First-principles data

HISS run on interstitial H in amorphous In-W-Zn oxide (In:W:Zn = 3:1:2), 155-atom sample no. 4 (remark: a learned potential made the glass; not checked against measurements) finished: +1/-1 charge-state transition level measured downward from the CBM (each charge at its preferred site, non-hydride configurations excluded at -1) = -0.23 eV, E_CBM − ε(+1/-1), each charge state in its own ground-state site = 0.01 eV
HSE06 run on H_i in a-In-Sn-Zn-O (In:Sn:Zn = 1:1:1), 150-atom sample no. 5 (remark: a learned potential made the glass; not checked against measurements; the RPA puts such levels lower in energy) finished: +1/-1 charge-state transition level measured downward from the CBM (each charge at its preferred site, non-hydride configurations excluded at -1) = -1.05 eV, E_CBM − ε(+1/-1), each charge state in its own ground-state site = -0.65 eV
HSE06 run on O_i in a-In-Ga-Zn-O (In:Ga:Zn = 4:1:1), at a site where it rests at charge 0 as a peroxide ion, with O bonded to In at 2.15 Å, In at 2.37 Å, and O bonded to In at 2.15 Å, In at 2.28 Å, In at 2.38 Å (remark: a learned potential made the glass; not checked against measurements, and a related check on crystals missed; a single hole may be bound too weakly; one site in one model; includes a lasting rearrangement of the glass) finished: (-1/0) thermodynamic transition level below the conduction band edge = 0.52 eV, (-2/-1) thermodynamic transition level below the conduction band edge = 1.07 eV, (-1/0) thermodynamic transition level above the valence band edge = 1.65 eV, (-2/-1) thermodynamic transition level above the valence band edge = 1.11 eV
HSE06 (relaxed in HSE06) run on substitutional chlorine impurity (Cl_O) in amorphous InGaZnO4, at an O site originally bonded to Zn at 1.91 Å, In at 2.16 Å, In at 2.16 Å, In at 2.29 Å (remark: a learned potential made the glass; not checked against measurements; one site in one model; one of its charges may have a lower form) finished: (-1/+1) thermodynamic transition level below the conduction band edge = -0.97 eV
r²SCAN run on interstitial O in amorphous In-Ga-Zn oxide (In:Ga:Zn = 3:1:1), at a site where it rests at charge 0 as a peroxide ion, with O bonded to Zn at 1.99 Å, In at 2.18 Å, and O bonded to In at 2.15 Å, In at 2.24 Å, In at 2.64 Å (remark: a learned potential made the glass; not checked against measurements, and a related check on crystals missed; the RPA puts such levels lower in energy; one site in one model; includes a lasting rearrangement of the glass) finished: (-2/0) thermodynamic transition level below the conduction band edge = 0.39 eV
HSE06 run on chlorine incorporated in place of oxygen in an amorphous oxide of In, Ga and Zn in the atomic ratio 2:1:1, at an O site originally bonded to In at 2.02 Å, In at 2.06 Å, In at 2.12 Å (remark: a learned potential made the glass; not checked against measurements; one site in one model; one of its charges may have a lower form; the ion has left its site, so it's more like an interstitial near a neutral vacancy) finished: (-1/+1) thermodynamic transition level below the conduction band edge = -0.47 eV
r²SCAN run on self-trapped holes (a peroxide at charge +2) in amorphous Ga-Zn oxide (Ga:Zn = 2:1), mean over sites at the top of the valence band (remark: a learned potential made the glass; not checked against measurements, and a related check on crystals missed) finished: (0/+2) thermodynamic transition level below the conduction band edge = 2.14 eV, (0/+2) thermodynamic transition level above the valence band edge = -0.26 eV
HSE06 (relaxed in HSE06) run on V_O in a-Ga2O3, mean over sites (remark: a learned potential made the glass; not checked against measurements; the RPA puts such levels lower in energy) finished: (0/+2) thermodynamic transition level below the conduction band edge = 0.53 eV, E_c − E(+2/0), both charge states taken after any downhill hop = 0.36 eV
HISS run on self-trapped holes (a peroxide at charge +2) in amorphous In-Ga oxide (In:Ga = 1:5), on atoms within a few Å of an O site at the top of the valence band, originally bonded to Ga at 1.85 Å, Ga at 1.90 Å, In at 2.23 Å (remark: a learned potential made the glass; not checked against measurements, and a related check on crystals missed; a single hole may be bound too weakly; one site in one model) finished: (+1/+2) thermodynamic transition level below the conduction band edge = 2.38 eV, (0/+1) thermodynamic transition level below the conduction band edge = 3.22 eV, (+1/+2) thermodynamic transition level above the valence band edge = 1.89 eV, (0/+1) thermodynamic transition level above the valence band edge = 1.05 eV
HSE06 (relaxed in HSE06) run on F on O's site in amorphous In-Ga oxide (In:Ga = 1:1), at an O site originally bonded to Ga at 1.83 Å, In at 2.09 Å, In at 2.10 Å (remark: a learned potential made the glass; not checked against measurements; one site in one model; one of its charges may have a lower form; the ion has left its site, so it's more like an interstitial near a neutral vacancy; includes a lasting rearrangement of the glass) finished: (-1/+1) thermodynamic transition level below the conduction band edge = -0.82 eV
HSE06 run on α-SnO, Mo_i (remark: an unsure finite-size correction; a lower state may be missing; less sure for a partly filled d or f shell; this method missed its lab check) finished: (0/+1) thermodynamic transition level below the conduction band edge = 0.02 eV
HSE06 run on interstitial H in amorphous In2O3 (in cells of 150 atoms), 150-atom sample no. 5 (remark: a learned potential made the glass; not checked against measurements; the RPA puts such levels lower in energy) finished: +1/-1 charge-state transition level measured downward from the CBM (each charge at its preferred site, non-hydride configurations excluded at -1) = -1.56 eV, E_CBM − ε(+1/-1), each charge state in its own ground-state site = -1.38 eV
r²SCAN run on hydrogen interstitial (H_i) in amorphous Sn-Zn oxide with Sn:Zn = 1:1, 155-atom sample no. 4 (remark: a learned potential made the glass; not checked against measurements; the RPA puts such levels lower in energy) finished: +1/-1 charge-state transition level measured downward from the CBM (each charge at its preferred site, non-hydride configurations excluded at -1) = -1.19 eV, E_CBM − ε(+1/-1), each charge state in its own ground-state site = -0.77 eV
HSE06 run on molecular O2 at an interstitial site in a-Ga-Zn-O (Ga:Zn atomic ratio 5:1), at a site beside a void where it rests at charge 0 as a triplet O2 molecule, with O bonded to no metal, and O bonded to no metal (remark: a learned potential made the glass; not checked against measurements, and a related check on crystals missed; one site in one model) finished: (-2/0) thermodynamic transition level below the conduction band edge = 0.96 eV, (-1/0) thermodynamic transition level below the conduction band edge = 0.82 eV, (-2/-1) thermodynamic transition level below the conduction band edge = 1.11 eV
r²SCAN run on interstitial H in amorphous In-Ga-Sn oxide (In:Ga:Sn = 4:1:1), 155-atom sample no. 6 (remark: a learned potential made the glass; not checked against measurements; the RPA puts such levels lower in energy) finished: +1/-1 charge-state transition level measured downward from the CBM (each charge at its preferred site, non-hydride configurations excluded at -1) = -1.48 eV
DD-PBE0 run on O-site Cl in amorphous Ga-Zn mixed oxide ([Ga]:[Zn] = 1:2), mean over sites (remark: a learned potential made the glass; not checked against measurements; some of its traps are shallow in r2SCAN, and may ionise in a larger cell) finished: (-1/+1) thermodynamic transition level below the conduction band edge = 0.10 eV